First-principles data

Task: estimate the PW91 result for HfTiTa4Nb2C8 in P-1 (remark: doubtful: it includes the strain energy of another functional's geometry).
Answer: TiTa2NbC4–HfTa2NbC4 mixing energy (C2/m endmembers as reference) 3.565 meV per atom